PBE+D3 gives the (0001) surface of GaP (R-3m) (6.4 Å film) a computed band-gap energy of 1.4 eV. Experimentally, bulk GaP (phase not stated) has a band gap of 2.25 eV (300 K, thermal band gap). RPBE gives the SnF<sub>2</sub>(001) surface (P4<sub>1</sub>2<sub>1</sub>2, #92) (film thickness 10.7 Å) a computed band-gap energy of 3.4 eV.